crystal	symmetry	case	method	remark	result
orthorhombic antimony selenide	#62	hafnium atom occupying an antimony lattice site, Wyckoff position 4c, coordinated by 5 Se at an average distance of 2.84 Å	r²SCAN+rVV10	-	QTAIM charge of the Hf atom with the defect in the +1 charge state 2.09 e; QTAIM charge of the Hf atom with the defect in the -1 charge state 2.06 e
indium aluminum phosphide (InAlP$_2$)	#115	hafnium atom occupying an indium lattice site	DFT (r2SCAN)	-	QTAIM charge of the Hf atom with the defect in the +1 charge state 1.95 e
HfO$_2$(-111) (monoclinic, chlorinated surface, 9.2 Cl/nm²)	-	top Hf atom (originally bonded to 4 O and 3 Cl) carrying 1 acnac (the surface has 1 Cl fewer; acnac = 4-iminopent-2-en-2-olate), 1.31 nm² surface cell	r²SCAN+rVV10	includes the strain of a crowded layer	Bader partial charge on the hafnium atom 2.60 e; total net charge on the ligands (Bader) -0.51 e; outward displacement of the Hf atom 2.74 Å; shortest surface bond of the Hf atom 2.06 Å; number of surface atoms still bonded to the Hf atom 3